reduced-density amorphous InGaZnO4 (ρ = 4.75 g cm⁻³), O atom (neighbours Ga at 1.90 Å (which has 4 O), In at 2.08 Å (5 O), In at 2.09 Å (4 O); 3.0 Å from the defect) at an O vacancy (charge +1; the missing O was bonded to 1 In and 2 Ga; nearest metals In at 1.7 Å, Ga at 1.8 Å, Ga at 2.3 Å, Ga at 3.2 Å and Ga at 3.6 Å); DFT-r2SCAN (remark: not checked against measurements; a learned potential made the glass; this form is never the stable one in HSE06); isotropic ¹⁷O hyperfine constant a_iso: -91.0 MHz; smallest-magnitude ¹⁷O A-tensor principal component: -81.0 MHz; ¹⁷O hyperfine tensor eigenvalue of second-largest magnitude: -81.0 MHz; largest-magnitude principal component of the oxygen-17 hyperfine interaction: -109 MHz